Simulation summary

Formula  Space group  Theory  Reflectance at a wavelength of 450 nm [%]  Reflectance at a wavelength of 550 nm [%]  Reflectance at a wavelength of 633 nm [%]  Reflectance at a wavelength of 650 nm [%]
cubic Sc₃Mg₅  Im-3m  DFT (r2SCAN)  51  53  62  62
monoclinic Ta₂SeS₂  P2₁/m  DFT (r2SCAN)  36  35  31  30
CaIr3Ge2  P6/mmm  DFT (r2SCAN)  48  63  63  63
tetragonal Ba₇Bi₃O₂  I4/mmm  r2SCAN+rVV10  33  34  30  30
orthorhombic LuPa₂O₆  Immm  DFT (r2SCAN)  15  13  12  11
orthorhombic ErPdGa₂  Cmcm  DFT (r2SCAN)  48  53  54  54
ScFe2Si2  I4/mmm  DFT (r2SCAN)  44  48  50  50
Fe2Rh  I4/mmm  DFT (r2SCAN)  56  56  57  57
ScAgIn2  P4/mmm  DFT (r2SCAN)  50  57  57  57
ScNiRu2Ga4  R-3m  DFT (r2SCAN)  57  56  56  58
orthorhombic Pd₂Zn  Pnma  DFT (r2SCAN)  57  63  65  65
monoclinic La₆SbAs₂Se₃  C2/m  r2SCAN+rVV10  28  28  22  20